DFT results

| formula | symmetry | case | theory | result |
|---|---|---|---|---|
| Y2NiGaGe5 | Amm2, orthorhombic | - | DFT (PBEsol) | logarithmic average phonon frequency ω_log 14.3 meV; λL (clean limit) 57 nm; superconducting coherence length in the clean limit 492 nm; superconducting gap anisotropy on the Fermi surface 46 %; λ × mean-squared phonon energy 140 meV² |
| Ti8C2N3 | R-3m, rhombohedral | spin-orbit: if heavy | r2SCAN meta-GGA | logarithmic average phonon frequency ω_log 33.2 meV; λep⟨(ħω)²⟩ in r²SCAN, including any correction for spin–orbit coupling 541 meV² |
| NiZnGa | P42/mmc, tetragonal | - | DFT (PBEsol) | logarithmic average phonon frequency ω_log 14.0 meV; λ × mean-squared phonon energy 84 meV² |
| C15 CaRh2 | - | - | DFT (PBEsol) | logarithmic average phonon frequency ω_log 11.6 meV; λL (clean limit) 70 nm; superconducting coherence length in the clean limit 9 nm; superconducting gap anisotropy on the Fermi surface 16 %; λ × mean-squared phonon energy 253 meV² |
| MnP-type PdGe | - | - | DFT (PBEsol) | logarithmic average phonon frequency ω_log 13.0 meV; λ × mean-squared phonon energy 72 meV² |
| Sc8C2N3 | C2/m, monoclinic | - | DFT (PBEsol) | logarithmic average phonon frequency ω_log 30.9 meV; λL (clean limit) 120 nm; superconducting coherence length in the clean limit 40 nm; superconducting gap anisotropy on the Fermi surface 52 %; λ × mean-squared phonon energy 764 meV² |
| Ti2GeC MAX phase | P63/mmc, hexagonal | - | DFT (PBEsol) | logarithmic average phonon frequency ω_log 27.0 meV; λ × mean-squared phonon energy 490 meV² |
| V3Mo3Si2 | R32, rhombohedral | - | DFT (PBEsol) | logarithmic average phonon frequency ω_log 29.1 meV; λL (clean limit) 74 nm; superconducting coherence length in the clean limit 2614 nm; λ × mean-squared phonon energy 327 meV² |
| Ca3Al4Si6 | P-3m1, trigonal | - | DFT (PBEsol) | logarithmic average phonon frequency ω_log 22.4 meV; λ × mean-squared phonon energy 231 meV² |
| Rh3Cu | R-3m, rhombohedral | spin-orbit: if heavy | r2SCAN meta-GGA | logarithmic average phonon frequency ω_log 20.1 meV; r2SCAN London penetration depth λL in the clean limit, including any SOC correction 32 nm; coherence length ξ of the defect-free superconductor from r2SCAN, with any correction for spin-orbit interaction 991 nm; λep⟨(ħω)²⟩ in r²SCAN, including any correction for spin–orbit coupling 187 meV² |
| Zr3GaC4 | Pm-3m | - | DFT (PBEsol) | logarithmic average phonon frequency ω_log 17.5 meV; λL (clean limit) 52 nm; superconducting coherence length in the clean limit 167 nm; superconducting gap anisotropy on the Fermi surface 145 %; λ × mean-squared phonon energy 564 meV² |
| silver subfluoride (Ag2F) | - | - | DFT (PBEsol) | logarithmic average phonon frequency ω_log 13.8 meV; λ × mean-squared phonon energy 89 meV² |
| ZrTi3N4 | Pm-3m | - | DFT (PBEsol) | logarithmic average phonon frequency ω_log 30.8 meV; λL (clean limit) 34 nm; superconducting coherence length in the clean limit 50 nm; superconducting gap anisotropy on the Fermi surface 36 %; λ × mean-squared phonon energy 1143 meV² |
| TaV2C | P4/nmm, tetragonal | - | DFT (PBEsol) | logarithmic average phonon frequency ω_log 23.1 meV; λL (clean limit) 67 nm; superconducting coherence length in the clean limit 138 nm; superconducting gap anisotropy on the Fermi surface 69 %; λ × mean-squared phonon energy 428 meV² |
| MgSc2S3 | P-3m1 | - | DFT (PBEsol) | logarithmic average phonon frequency ω_log 20.1 meV; λL (clean limit) 73 nm; superconducting coherence length in the clean limit 424 nm; superconducting gap anisotropy on the Fermi surface 89 %; λ × mean-squared phonon energy 255 meV² |